Simulation summary

compound  case  theory  remark  result
bare copper(111)  RuO4 adsorbed on a full inhibitor layer of 1-octanethiol (bound by OctSH → C8H17S* + ½ H2; 6.1 per nm²), 1.48 nm² cell, gas at 10 Pa  transition-state theory on rev-vdW-DF2//r²SCAN+rVV10  not checked against measurements; with estimated vibrations  log10 of the equilibrium site occupancy (fraction of sites) by the intact molecule at 250 °C, neglecting reactions -5.9
bare TiN(100)  H2 adsorbed on a full inhibitor layer of 1,3-dimethylimidazol-2-ylidene (bound by IMe → C5H7N2* + ½ H2; 3.4 per nm²), 1.78 nm² cell, gas at 10 Pa  transition-state theory on optB88-vdW//r²SCAN+rVV10  r2SCAN+rVV10 missed its lab check on layers' densities and losses  log10 of the equilibrium site occupancy (fraction of sites) by the intact molecule at 250 °C, neglecting reactions -7.6
bare tungsten(110)  MoOF4 adsorbed on a full inhibitor layer of butanethiol (bound by BuSH → C4H9S* + ½ H2; 6.1 per nm²), less one molecule per cell,, 1.48 nm² cell, gas at 10 Pa  transition-state theory on rev-vdW-DF2//r²SCAN+rVV10  not checked against measurements; it binds more strongly between the inhibitors; the adsorbed precursor is ionized, so this holds only at about one per cell; the reference layer relaxed to a lower form; with estimated vibrations  log10 of the equilibrium site occupancy (fraction of sites) by the intact molecule at 400 °C, neglecting reactions -2.3
amorphous SiO2 bearing 4.1 fluorine atoms per square nanometer  methoxo(methyl)bis(methylcyclopentadienyl)hafnium adsorbed, 1.45 nm² cell, gas at 10 Pa  transition-state theory on r²SCAN+rVV10  not checked against measurements; one patch of a glass that a learned potential made; the adsorbed molecule has a nearly broken bond; the slab has a lower form  log10 of the equilibrium site occupancy (fraction of sites) by the intact molecule at 250 °C, neglecting reactions -9.9